First-principles data

ordered Hf0.5Zr0.5O2 (Pc), Si substituting for Hf (Si_Hf), ferroelectric orthorhombic phase with alternating (001) planes of Hf and Zr, q = -1, S = 1/2, near-C1 symmetry by PBEsol on HSE06 geometries -> summed spin population Σρ(Hf) 0.03 electrons, summed spin population Σρ(O) 0.36 electrons, summed spin population Σρ(Si) 0.55 electrons, summed spin population Σρ(Zr) 0.06 electrons
a single Cu adatom on Rh(111) under 1.5% of biaxial tension by transition-state theory on PBEsol (remark: not checked against measurements; only a scale, as the barrier is under 3 kT) -> site-to-site jump frequency per path along the easiest direction at 250 °C 1.3e+11 s⁻¹, site-to-site jump frequency per path along the easiest direction at 400 °C 2.4e+11 s⁻¹